DFT results

Formula; Symmetry; Functional; Result
La4As2PTe; P2/m; r2SCAN+rVV10; "average QTAIM charge of La 1.64 e; average QTAIM charge of As -1.73 e; average QTAIM charge of P -1.79 e; average QTAIM charge of Te -1.32 e"
Na2RhTeO6; R3; r²SCAN; "average QTAIM charge of Na 0.89 e; average QTAIM charge of Rh 1.64 e; average QTAIM charge of Te 3.32 e; average QTAIM charge of O -1.12 e"
intermetallic Ba3Ag2Sn7; Cmmm; r²SCAN; "average QTAIM charge of Ba 1.22 e; average QTAIM charge of Ag -0.54 e; average QTAIM charge of Sn -0.37 e"
Pb(VO)2(PO4)2; P21/c; r2SCAN+U; "average QTAIM charge of Pb 1.57 e; average QTAIM charge of V 2.19 e; average QTAIM charge of P 3.88 e; average QTAIM charge of O -1.37 e"